With r²SCAN, we obtain for Zn2RaSi2O7 (#63) a zz component of the Si electric-field-gradient tensor in its principal axis system of 3.06 ×10²¹ V/m² and a quadrupole asymmetry parameter for silicon of 0.63.

Calculations on CuPd4La (#65) with r²SCAN yield a zz component of the La electric-field-gradient tensor in its principal axis system of 10.0 ×10²¹ V/m², a quadrupole asymmetry parameter for lanthanum of 0.06, a La NQCC (absolute value) of 50.0 MHz, a frequency of the uppermost La NQR line of 10.7 MHz, a zz component of the Cu electric-field-gradient tensor in its principal axis system of -3.92 ×10²¹ V/m² and a quadrupole asymmetry parameter for copper of 0.85.